First-principles data

With HISS, we obtain for TaZnGaGe [I4̄m2, no. 119] an elastic stiffness coefficient c13 of 65.82 GPa, an elastic stiffness coefficient c33 of 267.9 GPa, an elastic stiffness coefficient c44 of 78.69 GPa, a ν_VRH of 0.250, a vL (polycrystal) of 5.061 km/s and an aggregate shear-wave velocity VS of 2.923 km/s.
Calculations on V₂GaC [R3m, no. 160] with DFT-PBEsol yield an elastic stiffness coefficient c13 of 116.2 GPa, an elastic stiffness coefficient c33 of 343.0 GPa, an elastic stiffness coefficient c44 of 147.1 GPa, a Drude plasma energy ħω_p averaged over directions of 3.985 eV, an ab-plane unscreened plasma frequency of 4.655 eV and an intraband plasma energy for polarisation parallel to the c axis of 2.070 eV.
Calculations on HfTiAu₂ [P4mm, no. 99] with DFT-PBEsol yield an elastic stiffness coefficient c13 of 128.3 GPa, an elastic stiffness coefficient c33 of 229.8 GPa, an elastic stiffness coefficient c44 of 95.51 GPa, a Drude plasma energy ħω_p averaged over directions of 4.029 eV, an ab-plane unscreened plasma frequency of 4.306 eV and an intraband plasma energy for polarisation parallel to the c axis of 3.410 eV.
Calculations on NaN₃ [I4/mcm, no. 140] with DFT-PBEsol yield an elastic stiffness coefficient c13 of 7.05 GPa, an elastic stiffness coefficient c33 of 54.18 GPa, an elastic stiffness coefficient c44 of 9.32 GPa, a ν_VRH of 0.282, a vL (polycrystal) of 4.988 km/s and an aggregate shear-wave velocity VS of 2.748 km/s.
Calculations on SrZrPd2 [P4/mmm] with DFT-PBEsol yield an elastic stiffness coefficient c13 of 48.31 GPa, an elastic stiffness coefficient c33 of 133.4 GPa, an elastic stiffness coefficient c44 of 24.39 GPa, a Drude plasma energy ħω_p averaged over directions of 4.197 eV, an ab-plane unscreened plasma frequency of 4.572 eV and an intraband plasma energy for polarisation parallel to the c axis of 3.322 eV.
Calculations on NaGaIn₂Br₆ [R3̄, no. 148] with DFT-PBEsol yield an elastic stiffness coefficient c13 of 11.15 GPa, an elastic stiffness coefficient c33 of 19.22 GPa, an elastic stiffness coefficient c44 of 5.81 GPa, a ν_VRH of 0.353, a vL (polycrystal) of 2.234 km/s and an aggregate shear-wave velocity VS of 1.064 km/s.
With rVV10, we obtain for FeGa₂O₄ [P3̄m1, no. 164] an elastic stiffness coefficient c13 of 67.12 GPa, an elastic stiffness coefficient c33 of 89.14 GPa, an elastic stiffness coefficient c44 of 36.39 GPa, a max. atomic spin moment ms of 3.646 Bohr magnetons and a ν_VRH of 0.308.
Calculations on Ti₂Sn₃S₇Se₃ [P3m1, no. 156] with r2SCAN+D3(BJ) yield an elastic stiffness coefficient c13 of 10.87 GPa, an elastic stiffness coefficient c33 of 32.89 GPa, an elastic stiffness coefficient c44 of 9.75 GPa and a ν_VRH of 0.235.
Calculations on TeP₂O₆F₂ [P3̄, no. 147] with rVV10 yield an elastic stiffness coefficient c13 of 16.29 GPa, an elastic stiffness coefficient c33 of 28.68 GPa, an elastic stiffness coefficient c44 of 14.88 GPa and a ν_VRH of 0.228.
Calculations on Ru₃Ni [P6̄m2, no. 187] with DFT-PBEsol yield an elastic stiffness coefficient c13 of 171.7 GPa, an elastic stiffness coefficient c33 of 563.1 GPa, an elastic stiffness coefficient c44 of 129.6 GPa, a Drude plasma energy ħω_p averaged over directions of 6.522 eV, an ab-plane unscreened plasma frequency of 6.974 eV and an intraband plasma energy for polarisation parallel to the c axis of 5.506 eV.
Calculations on MgCd2STe2 [P3m1] with N12 yield an elastic stiffness coefficient c13 of 27.69 GPa, an elastic stiffness coefficient c33 of 75.62 GPa, an elastic stiffness coefficient c44 of 13.24 GPa, a ν_VRH of 0.334, a vL (polycrystal) of 3.592 km/s and an aggregate shear-wave velocity VS of 1.792 km/s.
With DFT-r2SCAN, we obtain for LuMn₂O₆ [P3̄1m, no. 162] an elastic stiffness coefficient c13 of 124.7 GPa, an elastic stiffness coefficient c33 of 221.0 GPa, an elastic stiffness coefficient c44 of 93.73 GPa, a max. atomic spin moment ms of 2.313 Bohr magnetons, a ν_VRH of 0.308 and a vL (polycrystal) of 6.638 km/s.